Task: estimate the DFT-r2SCAN result for tetragonal CsMnBi in P4/nmm.
Answer: Neel temperature 230 K and fastest magnon speed 22 km/s

Task: estimate the r²SCAN+rVV10 with HSE06 band edges result for cubic CsPbF3(110) on hexagonal BN(0001).
Answer: conduction offset (film less substrate) -1.03 eV

Q: What does DFT-r2SCAN give for the 197Au Mössbauer spectrum of hexagonal Hf4AuInC2 in P-6m2?
A: The quadrupole splitting (Au) is -4.53 mm/s, the field gradient Vzz (Au) is -42.7 ×10²¹ V/m² and the field gradient's asymmetry (Au) is 0.00.

Task: estimate the DFT-r2SCAN result for orthorhombic WNiIr in Imm2.
Answer: field gradient's asymmetry (W) 0.46

Task: estimate the r²SCAN with spin–orbit coupling result for Ca2MnNi4As3 in P-4m2.
Answer: orbital moments (spins along c, Mn) 0.019 μB and orbital moments (spins along a, Mn) 0.016 μB

Q: What does HSE06 with spin–orbit coupling give for electrons in K5AuP2 in P63/mmc?
A: The Seebeck coefficient at 300 K (doping 1e+20 per cm³) is -47 μV/K.

Task: estimate the r²SCAN with spin–orbit coupling result for monoclinic BiAsSe3 in P21/m (remark: The undoped crystal's own electrons and holes change the coefficient by 10 μV/K or more up to 10¹⁹ per cm³ at 600 K and up to 10²⁰ at 900 K, and the second set's often at heavier doping and lower temperature too. Those values hang on the gap, and on giving electrons and holes the same relaxation time. r2SCAN usually makes a gap too narrow. HSE06 gives these bands a gap of 0.67 eV).
Answer: undoped Seebeck coefficient (best conducting, 900 K) -2 μV/K

Q: What does DFT-r2SCAN give for orthorhombic Mg14CoFeO16 in Pmmm?
A: The slowest magnon speed is 0.54 km/s.

Task: estimate the DFT-r2SCAN result for monoclinic ordered Sr0.5Ca0.5N2 in C2.
Answer: vibrational entropy (50 K) 3.6 J/(mol K)

Task: estimate the DFT-r2SCAN result for tetragonal TiPtCu in I4mm.
Answer: field gradient Vzz (Pt) -17.5 ×10²¹ V/m² and field gradient's asymmetry (Pt) 0.00

Task: estimate the DFT-r2SCAN result for the 189Os Mössbauer spectrum of Cu2ZnOsO6 in C2/c.
Answer: quadrupole coupling (Os) -14.94 mm/s, field gradient Vzz (Os) -21.0 ×10²¹ V/m² and field gradient's asymmetry (Os) 0.09

Q: What does r²SCAN with spin–orbit coupling give for C6H12Cl2MnN4O2 in P21/c?
A: The orbital moments (spins along [−0.01 0 1], Mn) is 0.003 μB and the orbital moments (spins along [1 0 0.11], Mn) is 0.003 μB.